| crystal | space group | case | functional | remark | result |
|---|---|---|---|---|---|
| AlTi₈ | I4/mmm, No. 139 | (001)-oriented surface, 5.9 Å thick layer | r2SCAN meta-GGA | - | mean nearest-neighbor separation 2.739 Å; film thickness (nucleus to nucleus) 3.764 Å; shortest interatomic distance 2.721 Å |
| TaTi₈ | I4/mmm, No. 139 | (100)-oriented surface, 8.7 Å thick layer | r2SCAN meta-GGA | - | mean nearest-neighbor separation 2.808 Å; film thickness (nucleus to nucleus) 7.106 Å; shortest interatomic distance 2.762 Å |
| Co₃Ta | P6₃/mmc, No. 194 | (0001)-oriented surface, 8.2 Å thick layer | GGA-PBEsol | - | mean nearest-neighbor separation 2.474 Å; film thickness (nucleus to nucleus) 6.154 Å; shortest interatomic distance 2.449 Å |
| La₂Mg | Cmcm, No. 63 | (100)-oriented surface, 7.6 Å thick layer | r2SCAN meta-GGA | - | mean nearest-neighbor separation 3.420 Å; film thickness (nucleus to nucleus) 6.071 Å; shortest interatomic distance 3.376 Å |
| Cu₂La₃Zn | P4/mmm, No. 123 | (110)-oriented surface, 7.7 Å thick layer | r2SCAN meta-GGA | - | mean nearest-neighbor separation 3.054 Å; film thickness (nucleus to nucleus) 5.168 Å; shortest interatomic distance 2.914 Å |
| Ca₃CuPd | - | (010) slab, ~8 Å thick, indexed on the ordered crystal's axes, outermost Ca replaced by Ba | GGA-PBEsol | - | mean nearest-neighbor separation 2.789 Å; thickness t measured between outermost atomic centres 7.994 Å; separation between a replacement atom and the closest atom in the rest of the thin film 3.019 Å |
| ordered Hf₀.₅Ti₁.₅P | I4mm, No. 107 | (100)-oriented surface, 7.2 Å thick layer | r2SCAN meta-GGA | - | mean nearest-neighbor separation 2.569 Å; film thickness (nucleus to nucleus) 5.800 Å; shortest interatomic distance 2.487 Å |
| C₂N₂Nb₃Zr | P4/mmm, No. 123 | (110)-oriented surface, 4.5 Å thick layer | r2SCAN meta-GGA | - | mean nearest-neighbor separation 2.149 Å; film thickness (nucleus to nucleus) 2.424 Å; shortest interatomic distance 2.110 Å |
| KLiS | - | (100) slab, thickness ~13 Å, Rb replacing the outermost K atoms | GGA-PBEsol | - | mean nearest-neighbor separation 2.646 Å; thickness t measured between outermost atomic centres 11.21 Å; separation between a replacement atom and the closest atom in the rest of the thin film 3.229 Å |
| GeScSe₃ | Cmc2₁, No. 36 | 2D slab, 2 layers thick | r2SCAN+rVV10 | - | mean nearest-neighbor separation 2.554 Å; thickness t measured between outermost atomic centres 16.01 Å; mean interlayer spacing ⟨d⟩ 9.498 Å |
| Ti2CSb | P63/mmc | (10-10) surface, 11.1 Å film | r2SCAN meta-GGA | - | mean nearest-neighbor separation 2.286 Å; film thickness (nucleus to nucleus) 10.49 Å; shortest interatomic distance 2.025 Å |
| AuCu₂ | I4/mmm, No. 139 | (110)-oriented surface, 4.3 Å thick layer | r2SCAN meta-GGA | - | mean nearest-neighbor separation 2.500 Å; film thickness (nucleus to nucleus) 2.326 Å; shortest interatomic distance 2.425 Å |
| Ag₄In₅ | C2/m, No. 12 | (100)-oriented surface, 10.0 Å thick layer | GGA-PBEsol | - | mean nearest-neighbor separation 2.871 Å; film thickness (nucleus to nucleus) 10.02 Å; shortest interatomic distance 2.786 Å |
| Ag₅BrF₄ | I4/m, No. 87 | (100)-oriented surface, 11.7 Å thick layer | HSE06 hybrid DFT | - | mean nearest-neighbor separation 2.363 Å; film thickness (nucleus to nucleus) 10.48 Å; shortest interatomic distance 2.196 Å |
| TiCo | Cmcm | (001) surface, 6.0 Å film | r2SCAN meta-GGA | - | mean nearest-neighbor separation 2.414 Å; film thickness (nucleus to nucleus) 4.184 Å; shortest interatomic distance 2.381 Å |
| C₂Ta₂Ti | C2/c, No. 15 | (110)-oriented surface, 4.4 Å thick layer | r2SCAN meta-GGA | - | mean nearest-neighbor separation 2.073 Å; film thickness (nucleus to nucleus) 3.522 Å; shortest interatomic distance 2.008 Å |
| AlCaGa₂Pd₄ | R3̄m, No. 166 | (101̄0)-oriented surface, 3.7 Å thick layer | r2SCAN meta-GGA | - | mean nearest-neighbor separation 2.539 Å; film thickness (nucleus to nucleus) 4.402 Å; shortest interatomic distance 2.351 Å |
| ordered Sn₀.₈Ge₀.₂Se₂ | C2/m, No. 12 | 2D slab, number of layers: 1 | HSE06+D3 | - | mean nearest-neighbor separation 2.645 Å; thickness t measured between outermost atomic centres 3.236 Å; a-axis length 3.769 Å; length of lattice vector b 32.60 Å |
| PdCo2Ge2 | P4/mbm | (101) surface, 8.8 Å film | r2SCAN meta-GGA | doubtful | mean nearest-neighbor separation 2.378 Å; film thickness (nucleus to nucleus) 8.261 Å; shortest interatomic distance 2.309 Å |
| BaSi₂ | P6/mmm, No. 191 | (101̄1)-oriented surface, 8.7 Å thick layer | r2SCAN meta-GGA | - | mean nearest-neighbor separation 2.723 Å; film thickness (nucleus to nucleus) 6.712 Å; shortest interatomic distance 2.360 Å |
| Mn2Zr2CGe2 | I4/mmm | (100) surface, 5.7 Å film | r2SCAN meta-GGA | - | mean nearest-neighbor separation 2.288 Å; film thickness (nucleus to nucleus) 4.212 Å; shortest interatomic distance 1.974 Å |
| Zr4S7Se | Cm | sheet, 2 layers | HSE06+D3 | - | mean nearest-neighbor separation 2.564 Å; thickness t measured between outermost atomic centres 9.181 Å; mean interlayer spacing ⟨d⟩ 6.112 Å |
| AuCoSn₆ | R3̄, No. 148 | (101̄0)-oriented surface, 9.1 Å thick layer | GGA-PBEsol | - | mean nearest-neighbor separation 2.580 Å; film thickness (nucleus to nucleus) 8.947 Å; shortest interatomic distance 2.497 Å |
| YB | Cmcm | (100) surface, 8.8 Å film | r2SCAN meta-GGA | - | mean nearest-neighbor separation 2.117 Å; film thickness (nucleus to nucleus) 7.156 Å; shortest interatomic distance 1.633 Å |
| CdCuGd | P6̄2m, No. 189 | (101̄0)-oriented surface, 12.8 Å thick layer | GGA-PBEsol | - | mean nearest-neighbor separation 2.772 Å; film thickness (nucleus to nucleus) 11.34 Å; shortest interatomic distance 2.677 Å |
| MgIn2Ga | I-4m2 | (110) surface, 4.4 Å film | r2SCAN meta-GGA | - | mean nearest-neighbor separation 2.998 Å; film thickness (nucleus to nucleus) 2.830 Å; shortest interatomic distance 2.954 Å |
| Ni₄Zn | - | (110) slab, ≈12-Å-thick layer, film plane {210} in the underlying cubic frame, outermost Ni exchanged for Co | GGA-PBEsol | - | mean nearest-neighbor separation 2.408 Å; thickness t measured between outermost atomic centres 10.72 Å; separation between a replacement atom and the closest atom in the rest of the thin film 2.337 Å |
| Al₃BaZn | I4̄m2, No. 119 | (100)-oriented surface, 6.7 Å thick layer | r2SCAN meta-GGA | - | mean nearest-neighbor separation 2.818 Å; film thickness (nucleus to nucleus) 4.849 Å; shortest interatomic distance 2.622 Å |
| AlPdRhZn | P4mm, No. 99 | (110)-oriented surface, 8.5 Å thick layer | r2SCAN meta-GGA | - | mean nearest-neighbor separation 2.537 Å; film thickness (nucleus to nucleus) 6.559 Å; shortest interatomic distance 2.465 Å |
| BaAl2Si2 | I4/mmm | (101) surface, 16.0 Å film | GGA-PBEsol | - | mean nearest-neighbor separation 2.673 Å; film thickness (nucleus to nucleus) 14.62 Å; shortest interatomic distance 2.439 Å |
| BaO₃RhSr | C2/m, No. 12 | (100)-oriented surface, 19.6 Å thick layer | r2SCAN meta-GGA | - | mean nearest-neighbor separation 2.207 Å; film thickness (nucleus to nucleus) 17.36 Å; shortest interatomic distance 1.931 Å |
| AlAs₅BGa₃ | Imm2, No. 44 | (100)-oriented surface, 5.8 Å thick layer | r2SCAN meta-GGA | - | mean nearest-neighbor separation 2.336 Å; film thickness (nucleus to nucleus) 4.480 Å; shortest interatomic distance 2.040 Å |